Calculated properties

Crystal, Symmetry, Case, Theory, Result
MgCdTe2, C2/m, -, r²SCAN, density of states within about 0.4 eV of the Fermi level 0.260 states/eV per atom
In2BrCl, P4/mmm, 1 + 1 superlattice, HISS, volume 35.1 Å³ per atom